With DFT-HSE06, we obtain for the TaNb2Co9(0001) surface (R-3m, No. 166) (film thickness 18.5 Å) a magnetic moment per atom of 0.7 Bohr magnetons per atom.
With DFT-PBEsol, we obtain for NaBGeO4 (I-4, No. 82) a calculated largest gap near E_F of 4.478 eV and a calculated HOMO-LUMO energy gap ΔE_HL of 4.478 eV.
Calculations on Cs substituting for K (site 1 of 2) in K2BaSnI6 (R3) (1 in 6) with DFT-PBEsol yield a substitution energy of -0.2 eV.
Calculations on the Ga2SSe2(010) surface (Cm, No. 8) (film thickness 7.5 Å) with DFT (LDA) (remark: doubtful: it includes the strain energy of another functional's geometry) yield a surface energy of 0.5 J/m².
With DFT-HSE06, we obtain for a neutral Hg vacancy (next to 1 Se and 3 Te) in CdHg3Se2Te2 (R3m) (32-atom cell, from the pure elements) (remark: doubtful: it includes the strain energy of another functional's geometry) a formation energy E_f of 2.1 eV.
With DFT (LDA), we obtain for Cd4STe3 (Pmn2_1, No. 31) a Voigt–Reuss–Hill shear modulus of 15.52 GPa, a Young's modulus (Voigt–Reuss–Hill average) of 42.14 GPa and a Poisson's ratio ν_H in the Hill approximation of 0.357.
Calculations on BeAg2SiTe3Se (P1, No. 1) with DFT-PBEsol yield a Poisson's ratio ν_H in the Hill approximation of 0.335, a polycrystalline P-wave velocity of 3.800 km s⁻¹, a transverse sound velocity v_t of the polycrystalline aggregate of 1.893 km s⁻¹ and a Θ_D (elastic) of 214.1 K.
With PET-OMat-S (machine-learned potential), we obtain for the Zn_Cd⁰ defect (site 2 of 2) in CdZnO2 (R3m, No. 160) (32-atom cell, chemical potentials of the pure elements) a formation energy E_f of -0.9 eV.